reaction Ni2Si(s) + SiH4(g) → 2 NiSi(s) + 2 H2(g)
functional: r2SCAN+rVV10//rev-vdW-DF2
remark: not checked against measurements
reaction energy from total electronic energies: -0.51 eV
Gibbs free energy of reaction at 200 °C and 1 bar partial pressure of each gas: -1.00 eV
Gibbs free energy of reaction at 300 °C and 1 bar partial pressure of each gas: -1.09 eV
Gibbs free energy of reaction at 400 °C and 1 bar partial pressure of each gas: -1.19 eV

reaction 1/2 [RuCl2(CO)3]2(g) + 1/2 Si2H6(g) → Ru(s) + SiCl2(g) + 3 CO(g) + 3/2 H2(g)
functional: optB88-vdW//rev-vdW-DF2
remark: this method missed its lab check, putting depositions too far uphill
reaction energy from total electronic energies: 2.95 eV
Gibbs free energy of reaction at 200 °C and 1 bar partial pressure of each gas: -0.39 eV
Gibbs free energy of reaction at 300 °C and 1 bar partial pressure of each gas: -1.02 eV
Gibbs free energy of reaction at 400 °C and 1 bar partial pressure of each gas: -1.65 eV

reaction Ir(CH2CHCHCH2)Cp(g) + 9 (CH3)2NNH2(g) → Ir(s) + 9 CH3NCH2(g) + 9 HCN(g) + 29/2 H2(g)
functional: optB88-vdW//rev-vdW-DF2
remark: this method missed its lab check, putting depositions too far uphill
reaction energy from total electronic energies: 13.51 eV
Gibbs free energy of reaction at 200 °C and 1 bar partial pressure of each gas: -6.39 eV
Gibbs free energy of reaction at 300 °C and 1 bar partial pressure of each gas: -9.66 eV
Gibbs free energy of reaction at 400 °C and 1 bar partial pressure of each gas: -12.98 eV

reaction 0.04255 W(s) + WO2Cl2(g) → 0.03191 W17O47(s) + 1/2 WOCl4(g)
functional: rev-vdW-DF2
remark: this method missed its lab check, putting depositions too far uphill
reaction energy from total electronic energies: -0.89 eV
Gibbs free energy of reaction at 200 °C and 1 bar partial pressure of each gas: -0.32 eV
Gibbs free energy of reaction at 300 °C and 1 bar partial pressure of each gas: -0.20 eV
Gibbs free energy of reaction at 400 °C and 1 bar partial pressure of each gas: -0.09 eV

reaction 7 Al(CH3CH(CH2)CH3)3(g) + TiF4(g) → Al3Ti(s) + 4 Al(CH3CH(CH2)CH3)2F(g) + 13 CH3C(CH2)CH3(g) + 13/2 H2(g)
functional: RPBE//rev-vdW-DF2
remark: this method missed its lab check, putting depositions too far uphill
reaction energy from total electronic energies: 4.51 eV
Gibbs free energy of reaction at 200 °C and 1 bar partial pressure of each gas: -8.42 eV
Gibbs free energy of reaction at 300 °C and 1 bar partial pressure of each gas: -10.74 eV
Gibbs free energy of reaction at 400 °C and 1 bar partial pressure of each gas: -13.05 eV

reaction Rh(C2H4)2(acac)(g) + 18 O3(g) → Rh(s) + 9 CO2(g) + 11/2 H2(g) + 18 O2(g) + 2 H2O(g), acac: acetylacetonate
functional: rev-vdW-DF2
remark: this method missed its lab check, putting depositions too far uphill
reaction energy from total electronic energies: -59.52 eV
Gibbs free energy of reaction at 200 °C and 1 bar partial pressure of each gas: -70.24 eV
Gibbs free energy of reaction at 300 °C and 1 bar partial pressure of each gas: -72.33 eV
Gibbs free energy of reaction at 400 °C and 1 bar partial pressure of each gas: -74.39 eV

reaction Ni(acac)2(g) + 2 Al(CH3)3(g) → Ni(s) + 2 Al(acac)(CH3)2(g) + C2H2(g) + 2 H2(g), acac: acetylacetonate
functional: r2SCAN+rVV10//rev-vdW-DF2
remark: this method missed its lab check, putting depositions too far uphill
reaction energy from total electronic energies: -1.12 eV
Gibbs free energy of reaction at 200 °C and 1 bar partial pressure of each gas: -2.45 eV
Gibbs free energy of reaction at 300 °C and 1 bar partial pressure of each gas: -2.65 eV
Gibbs free energy of reaction at 400 °C and 1 bar partial pressure of each gas: -2.87 eV

reaction 11/3 WSi2(s) + W(C6H6)2(g) → 22/3 SiC(s) + 14/3 WC(s) + 6 H2(g)
functional: RPBE//rev-vdW-DF2
remark: this method missed its lab check, putting depositions too far uphill
reaction energy from total electronic energies: -1.86 eV
Gibbs free energy of reaction at 200 °C and 1 bar partial pressure of each gas: -5.52 eV
Gibbs free energy of reaction at 300 °C and 1 bar partial pressure of each gas: -6.00 eV
Gibbs free energy of reaction at 400 °C and 1 bar partial pressure of each gas: -6.48 eV

reaction MoO2I2(g) + 2/3 NH3(g) → Mo(s) + 1/3 N2(g) + O2(g) + 2 HI(g)
functional: r2SCAN+rVV10//rev-vdW-DF2
remark: this method missed its lab check, putting depositions too far uphill
reaction energy from total electronic energies: 6.04 eV
Gibbs free energy of reaction at 200 °C and 1 bar partial pressure of each gas: 4.76 eV
Gibbs free energy of reaction at 300 °C and 1 bar partial pressure of each gas: 4.55 eV
Gibbs free energy of reaction at 400 °C and 1 bar partial pressure of each gas: 4.34 eV

NiSi2(s) formation via Ni(PF3)4(g) + 2/3 Si3H8(g) → NiSi2(s) + 4 PF3(g) + 8/3 H2(g)
functional: optB88-vdW//rev-vdW-DF2
remark: this method missed its lab check, putting depositions too far uphill
reaction energy from total electronic energies: 0.65 eV
Gibbs free energy of reaction at 200 °C and 1 bar partial pressure of each gas: -2.83 eV
Gibbs free energy of reaction at 300 °C and 1 bar partial pressure of each gas: -3.48 eV
Gibbs free energy of reaction at 400 °C and 1 bar partial pressure of each gas: -4.12 eV

reaction 1/2 [Cu(iPr-amd)]2(g) + 3/2 [AlCl3]2(g) + 11/2 H2(g) → CuAl2(s) + AlH2(iPr-amd)(g) + 9 HCl(g), iPr-amd: N,N'-diisopropylacetamidinate
functional: rev-vdW-DF2
remark: this method missed its lab check, putting depositions too far uphill
reaction energy from total electronic energies: 9.24 eV
Gibbs free energy of reaction at 200 °C and 1 bar partial pressure of each gas: 7.08 eV
Gibbs free energy of reaction at 300 °C and 1 bar partial pressure of each gas: 6.64 eV
Gibbs free energy of reaction at 400 °C and 1 bar partial pressure of each gas: 6.21 eV

MoSi2(s) formation via Mo(C6H6)2(g) + 2/3 Si3H8(g) → MoSi2(s) + 2 C6H6(g) + 8/3 H2(g)
functional: optB88-vdW//rev-vdW-DF2
remark: this method missed its lab check, putting depositions too far uphill
reaction energy from total electronic energies: -3.10 eV
Gibbs free energy of reaction at 200 °C and 1 bar partial pressure of each gas: -4.80 eV
Gibbs free energy of reaction at 300 °C and 1 bar partial pressure of each gas: -5.13 eV
Gibbs free energy of reaction at 400 °C and 1 bar partial pressure of each gas: -5.46 eV

the reaction 13/15 Al3Ta(s) + TaCl5(g) → 5/3 AlCl3(s) + 14/15 Ta2Al(s)
functional: optB88-vdW//rev-vdW-DF2
remark: this method missed its lab check, putting depositions too far uphill
reaction energy from total electronic energies: -3.05 eV
Gibbs free energy of reaction at 200 °C and 1 bar partial pressure of each gas: -1.94 eV
Gibbs free energy of reaction at 300 °C and 1 bar partial pressure of each gas: -1.72 eV
Gibbs free energy of reaction at 400 °C and 1 bar partial pressure of each gas: -1.50 eV

reaction 2 Ru(dmbd)(CO)3(g) + 3 SiH4(g) → Ru2Si3(s) + 6 C2H2(g) + 6 CO(g) + 10 H2(g), dmbd: 2,3-dimethylbutadiene
functional: r2SCAN+rVV10//rev-vdW-DF2
remark: this method missed its lab check, putting depositions too far uphill
reaction energy from total electronic energies: 18.91 eV
Gibbs free energy of reaction at 200 °C and 1 bar partial pressure of each gas: 5.90 eV
Gibbs free energy of reaction at 300 °C and 1 bar partial pressure of each gas: 3.58 eV
Gibbs free energy of reaction at 400 °C and 1 bar partial pressure of each gas: 1.24 eV

reaction IrH(PF3)4(g) + Al(C2H5)3(g) → IrAl(s) + 4 PF3(g) + 3 C2H4(g) + 2 H2(g)
functional: optB88-vdW//rev-vdW-DF2
remark: this method missed its lab check, putting depositions too far uphill
reaction energy from total electronic energies: 2.83 eV
Gibbs free energy of reaction at 200 °C and 1 bar partial pressure of each gas: -2.56 eV
Gibbs free energy of reaction at 300 °C and 1 bar partial pressure of each gas: -3.53 eV
Gibbs free energy of reaction at 400 °C and 1 bar partial pressure of each gas: -4.49 eV

reaction Co(CH2CHCH2)(CO)3(g) + Al(CH3)3(g) → CoAl(s) + 3 C2H2(g) + 3 CO(g) + 4 H2(g)
functional: RPBE//rev-vdW-DF2
remark: this method missed its lab check, putting depositions too far uphill
reaction energy from total electronic energies: 8.92 eV
Gibbs free energy of reaction at 200 °C and 1 bar partial pressure of each gas: 3.00 eV
Gibbs free energy of reaction at 300 °C and 1 bar partial pressure of each gas: 1.99 eV
Gibbs free energy of reaction at 400 °C and 1 bar partial pressure of each gas: 0.97 eV